Computed values

* HfTiSn (P-62m): DFT-r2SCAN states at Fermi level with spin-orbit coupling 0.52 per eV per atom